* intermetallic Nb2Pt9Ag (space group P4/mmm): r²SCAN ρλ along the worst axis 23.2 ×10⁻¹⁶ Ω m²